Calculated properties

We ran r2SCAN-D4/SMD//B3LYP-D4 with 12 explicit outer waters on [MoO<sub>4</sub>]2- + C<sub>2</sub>H<sub>5</sub>NO<sub>2</sub> = [MoO<sub>3</sub>(C<sub>2</sub>H<sub>4</sub>NO<sub>2</sub>)(OH)]2- (aqueous) (ligand, in any protonation state: glycinate) (remark: not checked against measurements, and ωB97M-V/SMD's mean absolute error on binding constants is 1.8 log units) and found that its decimal logarithm of the equilibrium constant K at 25 °C is -8.8.